clean rutile GeO2(110) surface, reaction Ge* + 2 Al(CH3)3(g) → [2 Al in Ge's place, with 2 CH3 adsorbed]* + Ge(CH3)4(g) at a top Ge atom (originally bonded to 5 O), 1.43 nm^2 surface supercell; HSE06-D3(BJ)//r2SCAN+rVV10 (remark: not checked against measurements; a state may be metastable; sensitive to the slab's thickness); reaction energy of the conversion: -8.79 eV